| crystal | space group | system | method | remark | result |
|---|---|---|---|---|---|
| reaction Al(C2H5)(Cp)* → Al(C2H5)* + (Cp)* on Al-terminated θ-CuAl2(001) | - | - | rev-vdW-DF2 | the saddle has no imaginary mode on a rigid slab | Al-C bond length in the transition state (breaking bond) 2.83 Å; ΔE_ZPE‡ for the forward reaction 0.00 eV |
| 4H-SiC | P63mc | silicon on the carbon site, 4H polytype, charge 0, C3v symmetry, atom: the defect's Si, with 4 Si as neighbours | DFT (r2SCAN) | - | Einstein frequency along the stiffest axis (all other atoms fixed) 529 1/cm; middle principal Einstein frequency of the atom with the rest of the lattice held fixed 520 1/cm; Einstein wavenumber along the softest principal axis (all other atoms fixed) 519 1/cm |
| H-terminated Si(001)-(2×1) apart from the reaction site, with one Sn atom in the nearest equivalent top-layer site not bonded to the reaction site | - | reaction Si2H6(g) → SiH3* + SiH3* (dissociative adsorption) at the two atoms of one dimer (bare Si and bare Si), periodic surface cell, 2.36 nm² | RPBE//r²SCAN+rVV10 | r2SCAN+rVV10 missed its lab check on barriers | energy barrier measured from the adsorbed state 0.53 eV; transition-state energy relative to the separated reactants 0.69 eV; reverse barrier 2.55 eV; overall reaction barrier, maximum energy rise from any state to a subsequent state 0.69 eV |
| reduced-density amorphous InGaZnO4 (ρ = 5.24 g cm⁻³) | - | O atom (bonded to 2 In and 1 Ga; 3.60 Å from the defect) at an O vacancy (charge 0; the missing O was bonded to 1 In, 1 Ga and 1 Zn; nearest metals Ga at 1.5 Å, In at 1.9 Å, Zn at 3.0 Å, Zn at 3.4 Å and Zn at 3.7 Å) | DFT (r2SCAN) | not checked against measurements; a learned potential made the glass; with the core hole its sign may differ | initial-state chemical shift of the O 1s binding energy from its mean in the defect-free film 0.24 eV; ΔE_B(O 1s, initial state) with respect to the same site in the defect-free cell -0.10 eV |
| Si-I | - | boron interstitial defect, q = -1, point group C1, approximately Cs | RPBE at r²SCAN's lattice | - | average B–Si bond length (2 bonds of the defect B, 64-site supercell, single k-point) 1.978 Å |
| CH3CC* dissociation to CH2CC* + H* on Si-terminated IrSi(011) (cell axes ordered b < a < c) | - | - | rev-vdW-DF2 | this method missed its lab check | energy barrier for the surface reaction from the adsorbed initial state 1.22 eV |
| amorphous In-Zn-O with In:Zn = 1:5 | - | Zn atom (neighbours O at 1.96, 2.02, 2.07 and 2.29 Å; H at 1.72 Å; nearest metal Zn at 2.75 Å; 1.72 Å from the defect) at an O vacancy holding two H (charge +1; as two H on metals; the missing O was bonded to 4 Zn; nearest metals Zn at 1.8 Å, Zn at 1.9 Å, Zn at 2.3 Å, Zn at 2.4 Å and Zn at 3.1 Å) | HSE06 on r²SCAN geometries | a learned potential made the glass; the structure isn't a minimum in HSE06; this form is never the stable one in HSE06 | site-projected s spin magnetisation (PAW sphere) -0.013 electrons; atomic p spin population (PAW sphere) -0.005 electrons; d-projected spin population within the atomic PAW sphere 0.072 electrons |
| Al(CH3)F(ads) → AlF(ads) + CH3(ads) on Al3Ti(110) with Al termination | - | - | rev-vdW-DF2 | this method missed its lab check; the top lies below the separated reactants or products | energy barrier for the surface reaction from the adsorbed initial state 0.53 eV |
| Pca2₁ ZrO2 with 18.8% Yb on cation sites, compensated by vacancies on 4.69% of O sites | - | zero pressure, one Zr26Yb6O61 SQS | DFT-LDA | not checked against measurements; the polar phase is strongly distorted | ⟨ε_∞⟩ 5.23 |
| pair of neutral P and Zn atoms in vacuum | - | ΔE = E_pair − ΣE_atom, lowest electronic state identified | scalar-relativistic LDA | not checked against measurements | E_int at R = 1.1 Å 39.53 eV; E_int at R = 1.2 Å 25.57 eV; E_int at R = 1.3 Å 16.32 eV; E_int at R = 1.4 Å 10.08 eV; E_int at R = 1.5 Å 5.894 eV; E_int at R = 1.6 Å 3.128 eV |
| NaGe6As6 | C2/m | r2SCAN-relaxed structure, b < c < a | DFT (r2SCAN) | - | v_F (Fermi-surface average) 4.67 ×10⁵ m/s |
| Mo (110), bare | - | reaction Mo(C6H6)2 → C12H11Mo* + H* (by C-H scission) at a full inhibitor layer of bis(dimethylamino)dimethylsilane (bound by SiMe2(NMe2)2 → SiC6H17N2* + ½ H2; 2.0 per nm²), less one molecule per cell,, 1.54 nm² supercell, gas pressure 10 Pa | transition-state theory on r²SCAN+rVV10 | not checked against measurements; a structure isn't fully relaxed; an unconfirmed saddle; its electronic state is in doubt; the inhibitors move aside, over an unknown barrier; with estimated vibrations | log10 of the reaction probability per surface collision at 250 °C 0.0 |